First-principles data

RPBE at r2SCAN's lattice predicts that substitutional B paired with substitutional N in cubic diamond (C) (charge -1, Cs symmetry, atom: the defect's B, with 1 N and 3 C as neighbours) has an Einstein frequency along the stiffest axis (all other atoms fixed) of 1019 1/cm.

r2SCAN gives S on P's site next to interstitial H in zinc-blende GaP (space group F-43m) (charge 0, C3v symmetry, atom: the defect's H, with 1 Ga as neighbours) an Einstein frequency along the stiffest axis (all other atoms fixed) of 1687 1/cm, a ν̃_E (intermediate-stiffness axis, all other atoms fixed) of 813 1/cm and an Einstein wavenumber along the softest principal axis (all other atoms fixed) of 811 1/cm.

r2SCAN gives a B substitutional on Al paired with a B substitutional on Al in wurtzite AlN (space group P6₃mc) (charge +1, C1 symmetry, atom: the defect's B with the longer distance to its nearest N, with 4 N as neighbours) an Einstein frequency along the stiffest axis (all other atoms fixed) of 707 1/cm, a ν̃_E (intermediate-stiffness axis, all other atoms fixed) of 641 1/cm and an Einstein wavenumber along the softest principal axis (all other atoms fixed) of 572 1/cm.

PBEsol at r2SCAN's lattice predicts that a F substitutional on O paired with a Si substitutional on Hf in ordered Hf₀.₅Zr₀.₅O₂ (space group Pc) (polar orthorhombic phase, Hf and Zr in alternate (001) planes, charge -1, at a 4-fold site of O, C1 symmetry, atom: the defect's F, with 1 Hf, 2 Zr and 3 O as neighbours) has an Einstein frequency along the stiffest axis (all other atoms fixed) of 459 1/cm.

r2SCAN predicts that Mo on W's site next to interstitial H in 2H-WSe2 (space group P63/mmc) (2H polytype, at the measured lattice, charge +1, Cs symmetry, atom: the defect's H, with 3 W as neighbours) has an Einstein frequency along the stiffest axis (all other atoms fixed) of 1351 1/cm, a ν̃_E (intermediate-stiffness axis, all other atoms fixed) of 1344 1/cm and an Einstein wavenumber along the softest principal axis (all other atoms fixed) of 790 1/cm.

RPBE at r2SCAN's lattice gives B on C's site next to interstitial F in 4H-SiC (space group P63mc) (4H polytype, charge +4, Cs symmetry, atom: the defect's B, with 3 C and 3 Si as neighbours) an Einstein frequency along the stiffest axis (all other atoms fixed, 96-site supercell, single k-point) of 571 1/cm.

r2SCAN predicts that a B substitutional on Ga paired with a native Ga interstitial in wurtzite GaN (charge 0, Cs symmetry, atom: the defect's B, with 1 N and 2 Ga as neighbours) has an Einstein frequency along the stiffest axis (all other atoms fixed) of 1218 1/cm, a ν̃_E (intermediate-stiffness axis, all other atoms fixed) of 659 1/cm and an Einstein wavenumber along the softest principal axis (all other atoms fixed) of 363 1/cm.

r2SCAN predicts that substitutional Al paired with Li in an interstitial position in diamond-cubic Ge (space group Fd3̄m) (at the measured lattice, charge 0, C3v symmetry, atom: the defect's Li, with 1 Al and 9 Ge as neighbours) has an Einstein frequency along the stiffest axis (all other atoms fixed) of 353 1/cm, a ν̃_E (intermediate-stiffness axis, all other atoms fixed) of 343 1/cm and an Einstein wavenumber along the softest principal axis (all other atoms fixed) of 341 1/cm.